Calculated properties

Compound	Symmetry	Theory	Result
TlPdCl3	Pm-3m	DFT (r2SCAN)	Pd-site μ_spin magnitude (incl. SOC) 0.74 Bohr magnetons
K2InUBr6	C2/m	r²SCAN+U	hole effective mass along [010] 29 m_0; valence-band hole effective mass at an angle of 2° to c 40 m_0
Sr2AgZn3Ge4	P-4m2	DFT (r2SCAN)	optical reflectivity R at 450 nm 50 %; optical reflectivity R at 550 nm 45 %; optical reflectivity R at 633 nm 47 %; optical reflectivity R at 650 nm 49 %
MgMnPt2	P4/mmm	DFT (r2SCAN)	nearest-neighbour Mn–Pt distance 2.71 Å; nearest-neighbour Mg–Pt distance 2.75 Å